1. PSI (P212121): HSE06 theoretical least direct gap 2.93 eV, theoretical band gap with spin-orbit coupling 2.76 eV, theoretical least direct gap with spin-orbit coupling 2.77 eV
2. RbIn2TaCl8 (P2/m): HSE06 theoretical least direct gap 1.56 eV, theoretical band gap with spin-orbit coupling 1.48 eV, theoretical least direct gap with spin-orbit coupling 1.52 eV
3. NaV(SO4)2 (R-3): HSE06 theoretical least direct gap 3.51 eV
4. TaTe2 (R3m): r2SCAN+rVV10 theoretical least direct gap 0.08 eV